Calculated properties

Task: estimate the r²SCAN-D4//ωB97X-D3(BJ) result for an intermediate of the gas-phase ligand exchange Mo(CH2CHCH2)Cp(CO)2 + BCl3 → MoCpCl(CO)2 + BCl2CH2CHCH2 (S = 0, new bonds formed and old bonds not yet broken) (remark: not checked against measurements).
Answer: enthalpy at 298 K relative to the separated reactants -21.7 kJ/mol

Q: What does PW6B95-D3(BJ)//ωB97X-D3(BJ) give for an intermediate of the gas-phase reaction Hf(CH3O)3Cp + cyclo[NHSiH2NHSiH2] → Hf(NHSiH2NHSiH2OCH3)(CH3O)2Cp (singlet, with both the old and the new bonds, off the path; second reactant: a molecular model of a silazane ring of two Si; surface modeled: silicon nitride) (remark: not checked against measurements; a structure keeps a stray imaginary mode)?
A: The enthalpy at 298 K relative to the separated reactants is -84.6 kJ/mol.

Task: estimate the PW6B95-D3(BJ)//ωB97X-D3(BJ) result for an intermediate of the gas-phase ligand exchange NiCl2 + In(CH3)3 → Ni(CH3)Cl + In(CH3)2Cl (triplet, with both the old and the new bonds) (remark: not checked against measurements).
Answer: enthalpy at 298 K relative to the separated reactants -110.0 kJ/mol

Q: What does ωB97M-V//ωB97X-D3(BJ) give for the product complex of the gas-phase ligand exchange Hf(CH3O)(CH3)3 + Al(CH3)3 → Hf(CH3)4 + Al(CH3O)(CH3)2 (singlet) (remark: not checked against measurements)?
A: The enthalpy at 298 K relative to the separated reactants is -103.0 kJ/mol.